Simulation summary

## Ru(0001), with a quarter layer of O in hcp hollows (2×2), band of the C-H stretch of CH3 bonded to N (the 3rd highest in wavenumber of 3 such; one mode per cell) at the reacting site after the step Ti(NMe2)4 → Ti(NMe2)3* + NMe2*, 1.0 nm² cell
r2SCAN+rVV10 results
remark: not checked against measurements; the product may have lower forms
IR intensity per cell with the field normal to the surface: 40 km/mol

## uncovered (111) face of aluminum, band of the Al-Cl stretch of Cl bonded to Al (one mode per cell) at the reacting site before the step MoCl4* → MoCl3* + Cl* (earlier: MoCl5 dissociates at its bond to Cl), 1.1 nm² cell
r2SCAN+rVV10 results
average length of the bonds undergoing the stretching vibration: 2.170 Å
k∥ (Cartesian, interatomic, along the bond): 10.2 eV/Å²

## amorphous In-Ga oxide (In:Ga = 2:1), H atom (neighbours In at 1.95 Å (which has 5 O), In at 1.97 Å (5 O); nearest O at 2.59 and 2.67 Å) at an O vacancy holding one H (charge +1; as H on metal; the missing O was bonded to 4 In; nearest metals In at 2.2 Å, In at 2.2 Å, In at 2.5 Å, In at 2.6 Å and Ga at 3.6 Å)
LAK on r2SCAN geometries results
remark: such values missed their lab check, which had only other elements; a learned potential made the glass
nuclear quadrupole coupling constant C_Q of ²H: -0.033 MHz
η (EFG): 0.85

## an O vacancy near the interface of Hf0.5Zr0.5O2/SiO2 on Si(001), 3.6 Å into the amorphous Hf0.5Zr0.5O2 from interface 2, the first interface of SiO2 with Hf0.5Zr0.5O2, at a site bonded to 1 Hf + 3 Zr
HISS results
remark: one site in one model; a metastable level in HSE06; a nearby site is lower; a lower state of another sort isn't counted; the same calculation in HSE06 missed its lab check
E(+1/0) − EV, with EV of Si: 0.84 eV

## bare Mo(110), band of the bend of CH bonded to two C and two Mo (mixed with the C-C stretch of C bonded to three C and Mo; one mode per cell) at the reacting site after the step Pt(MeCp)Me3 → Pt(MeCp)Me2* + Me*, 1.1 nm² cell
rev-vdW-DF2 results
remark: not checked against measurements; other bonds also changed, which the equation doesn't show; the product may have lower forms
IR intensity per cell with the field normal to the surface: 0.0 km/mol

## cubic BAs (F-43m), substitutional erbium impurity at the boron site
DFT-HSE06 results
lowest stable charge state: 0.00 e

## clean hexagonal La2O3(0001), ordered monolayer of the carboxylic acid C13H26O2 (R-COOH → RCOO* + H*, R = dodecyl, H* on a surface anion)
rev-vdW-DF2 results
remark: this kind of calculation missed its lab check; at one density or more, includes a rearrangement of the surface
packing density with the lowest energy per molecule among 2.99, 3.74 and 4.99: 3.74 molecules/nm²

## HfZrO4 (Pc), Ga on Hf's site next to Y on Zr's site, an ordered alloy, in its lowest form at each charge
DD-r2SCAN results
remark: the pair may not be bound; its two charges lie on unlike sites or axes; not checked against measurements
charge-state transition level (0/2-) referenced to the VBM: 1.65 eV
pressure coefficient of ε(0/-2) − EV: -6 meV/GPa
∂(E_CBM − ε(0/-2))/∂P: 19 meV/GPa

## fluorinated rutile TiO2(110) surface with 5.2 terminal and 5.2 bridging F atoms per nm², etch step *TiF + HCl(g) → *TiF-Cl + H (on 1 O) (HCl splitting its H-Cl bond), 1.15 nm² cell
r2SCAN+rVV10 results
remark: not checked against measurements; sensitive to the slab's thickness; the surface is metastable, as it has a lower form
binding energy of the reactant on the surface before reaction (negative if bound): -0.22 eV
reaction energy from the separated reactants to the product: 1.09 eV

## fivefold-coordinated site on ScF3(100), ligand transfer F* + HI → I* + HF, which hands I to a top Sc atom (originally bonded to 5 F), 1.62 nm² cell
RPBE//r2SCAN+rVV10 results
remark: r2SCAN+rVV10 missed its lab check on barriers; a barrierless path may exist; a higher saddle may lie on the way; the saddle covers only a later part of the step; the saddle may be that of another motion
activation barrier relative to the initial state: 0.69 eV
transition state energy with respect to the separated reactants: 0.51 eV

## WC (P-6m2), WC-type structure, under a constant hydrostatic pressure of 8 GPa, in tension along [2-1-10], other stresses relaxed, stress and strain counted from the hydrostatic state
DFT-r2SCAN results
[0001] lateral strain at a longitudinal tensile strain of 1%: -0.1 %
[0001] lateral strain at a longitudinal tensile strain of 2.5%: -0.3 %
[0001] lateral strain at a longitudinal tensile strain of 5%: -0.6 %
[0001] lateral strain at a longitudinal tensile strain of 7.5%: -0.9 %
[0001] lateral strain at a longitudinal tensile strain of 10%: -1.2 %
[0001] lateral strain at a longitudinal tensile strain of 12.5%: -1.5 %

## hydroxylated monoclinic HfO2(-111), with 2.3 terminal OH and 2.3 bridging OH per nm², band of the antisymmetric Hf-O stretch of O bonded to two Hf (one mode per cell) at the reacting site after the step O-H* + Hf(OMe)4 → O-Hf(OMe)3* + MeOH, 1.3 nm² cell
DFT-PBEsol results
remark: such values missed their lab check in r2SCAN+rVV10; the product may have lower forms
vibrational frequency in the harmonic approximation: 690 cm^-1

## α-Al2O3, interstitial gold, charge 0, spin 1/2, about C1 symmetry, nucleus: O with 3 Al at 1.82 to 1.95 Å and 1 Au at 2.23 Å, 2.23 Å from the atom with the most spin
DFT-HSE06 results
remark: this charge is never the stable one
local p-channel spin population (PAW-sphere projection): 0.121 electrons

## monoclinic ZrO2, substitutional nitrogen impurity at the oxygen site, on the O site with 3 Zr neighbours at a mean 2.09 Å, net spin 0 μB at charge +3 and 1 μB at charge +2, in a metastable form at charge +3
DFT-r2SCAN results
remark: one charge is never the lowest (negative U); a lower electronic state was found; such energies were too low in their lab check
vertical emission energy for radiative electron capture at charge state +3: 2.96 eV

## zinc-blende ZnTe, substitutional copper impurity at the zinc site, in its lowest form at each charge
DFT-r2SCAN results
remark: not checked against measurements
defect relaxation volume for q = 0: -7.5 Å³
lowest (most negative or least positive) strain derivative of the formation energy among defect orientations, (001) biaxial tension, q = 0: -19 meV/%
max. slope of formation energy vs. (001) biaxial tensile strain across orientational variants of the defect, charge 0: 42 meV/%
lowest slope of formation energy vs. tensile strain among defect orientations, uniaxial stress along [110], charge 0: -9 meV/%
maximum ∂E_form/∂ε over orientations, uniaxial tension along [110] with lateral relaxation, charge state 0: 21 meV/%

## CH3C(CH2)NCHCH adsorbed on Ni/Si-terminated NiSi(010) (axes b < a < c)
RPBE//rev-vdW-DF2 results
remark: the same calculation in rev-vdW-DF2 missed its lab check
formation energy referenced to gas-phase CH4, NH3 and H2: 5.80 eV

## MoSi2(10-11) surface reaction MoBr3* → MoBr2* + Br* (hexagonal crystal structure, Si-terminated slab)
optB88-vdW//rev-vdW-DF2 results
remark: the same calculation in rev-vdW-DF2 missed its lab check; the surface itself rearranges
activation energy from the adsorbed reactant: 0.45 eV

## InGaZnO4 (P2/m), Tc on Ga's site, Ga and Zn ordered in rows, charge 0, spin 2, about Cs symmetry
DD-PBE0 on HSE06 geometries results
total gallium spin population: 0.03 electrons
total indium spin population: 0.01 electrons
total oxygen spin population: 0.68 electrons
total technetium spin population: 3.22 electrons
total zinc spin population: 0.05 electrons

## amorphous In-Ga-Zn oxide (In:Ga:Zn = 2:1:2), O atom (bonded to 2 In and 2 Ga; 3.70 Å from the defect) at an O vacancy holding one H (charge +1; as H on metal; the missing O was bonded to 2 In and 1 Ga; nearest metals In at 2.0 Å, Ga at 2.0 Å, In at 2.1 Å, Ga at 3.2 Å and Zn at 3.6 Å)
LAK on r2SCAN geometries results
remark: such values missed their lab check; a learned potential made the glass; includes a lasting rearrangement of the glass
C_Q(¹⁷O): 3.53 MHz

## a-In-Ga-O (cation ratio In:Ga = 1:2), O atom (bonded to 1 In and 2 Ga; 3.66 Å from the defect) at interstitial H (charge +1; as a hydroxyl; nearest metals Ga at 2.3 Å, In at 2.6 Å, In at 2.6 Å, Ga at 2.7 Å and Ga at 2.7 Å)
HSE06 on r2SCAN geometries results
remark: such values missed their lab check; a learned potential made the glass
C_Q(¹⁷O): 5.08 MHz

## SiO2(101) (α-cristobalite, 4.9 single silanols/nm²), band of the bend of OH bonded to Hf and Si (mixed with the Si-O stretch of OH bonded to Si; one mode per cell) at the reacting site before the step O-Hf(OMe)3* + H2S → O-Hf(OMe)2(SH)* + MeOH (earlier: Hf(OMe)4 monomer binds at O-H and loses OMe as MeOH), 1.6 nm² cell
r2SCAN+rVV10 results
share of the assigned vibration in the band: 51 %

## pristine CoO(100) surface, reaction Co* + 2 HCl(g) + 2 CO(g) → Co vacancy holding 2 H + CoCl2(CO)2(g) at a top Co atom (originally bonded to 5 O), 1.42 nm² cell
rev-vdW-DF2//r2SCAN+rVV10 results
remark: not checked against measurements; a structure isn't fully relaxed; another spin state is close in energy; its electronic state is in doubt
overall reaction energy, normalized per atom removed: -2.88 eV

## a Ga vacancy near the interface of pseudomorphic Al0.25Ga0.75N on GaN(0001), 6.1 Å into the Al0.25Ga0.75N from interface 2, the N face, (000-1), of GaN against Al0.25Ga0.75N, at a site bonded to 4 N
DFT-HSE06 results
remark: one site in one model; a broken-symmetry spin state
total spin moment in charge state +1: 0.00 μB
minimum N–N distance across the vacancy (q = +1): 3.59 Å
maximum Hirshfeld spin moment on a single atom (N), charge state +1: 0.75 μB

## heavily doped AlP (F-43m) with 3.12% substitution of Al by Mg ([Mg] = 7.6×10²⁰ cm⁻³), periodic array of neutral dopants, at the undoped r2SCAN lattice, no spin-orbit coupling
DFT-r2SCAN results
remark: the same calculation in HSE06 missed its lab check
m*_opt (holes): 0.691 mₑ
intraband plasma frequency: 1.23 eV